amorphous SiO2 with 4.1 OH per nm², reaction O-H* + Hf(MeCp)2Me(OMe) → O-Hf(MeCp)2Me* + MeOH (Hf(MeCp)2Me(OMe) = methoxo(methyl)bis(methylcyclopentadienyl)hafnium) at a full inhibitor layer of (dimethylamino)trimethylsilane (bound by SiMe3(NMe2) + H* → SiC3H9* + C2H7N; 2.8 per nm²), less one molecule per cell,, 1.45 nm² cell, gas at 10 Pa by transition-state theory on HSE06-D3(BJ)//r²SCAN+rVV10 (remark: not checked against measurements; an unconfirmed saddle; one patch of a glass that a learned potential made; the slab has a lower form; with estimated vibrations) => Arrhenius activation energy E_a with the adsorbed state as initial state, T = 250 °C 0.74 eV, log10 of the rate constant from the adsorbed state in s⁻¹ at 250 °C 3.6, common logarithm of the rate coefficient for the reverse process (per second) at 250 °C 12.0, log10 of the probability of reaction per gas-surface collision at 250 °C -6.3
bare W(110), reaction Hf(NEtMe)4 → C12H31HfN4* + H* (by C-H scission; Hf(NEtMe)4 = tetrakis(ethylmethylamido)hafnium) at a full inhibitor layer of aniline (bound by aniline → C6H6N* + ½ H2; 2.0 per nm²), less one molecule per cell,, 1.48 nm² cell, gas at 10 Pa by transition-state theory on r²SCAN+rVV10 (remark: not checked against measurements; an unconfirmed saddle; with estimated vibrations) => Arrhenius activation energy E_a with the adsorbed state as initial state, T = 250 °C 0.30 eV, log10 of the forward prefactor in s⁻¹ at 250 °C, with the adsorbed state as the initial state 13.1, log10 of the rate constant from the adsorbed state in s⁻¹ at 250 °C 10.2, common logarithm of the rate coefficient for the reverse process (per second) at 250 °C 3.2, log10 of the probability of reaction per gas-surface collision at 250 °C 0.0